Calculated properties

formula, symmetry, method, calculated minimum direct band gap [eV]
Tl2HgBr4, "P2_1, no. 4", HSE06, 3.11